Computed values

PBEsol ΔSCF on r2SCAN+rVV10 geometries predicts that a Br atom (bonded to Hf; Br-Hf 2.56 Å; one of 2 alike) of intact adsorbed HfBr4 on TMS-silylated amorphous SiO2 with 2.1 O-SiMe3 and 2.1 OH per nm² (coverage 0.69 per nm²) (remark: not checked against measurements; one small patch, and a learned potential made the glass; the surface is metastable, as it has a lower form) has a ΔBE(Br 3d5/2) vs. Br bonded to Hf in HfBr4(g) of -2.79 eV.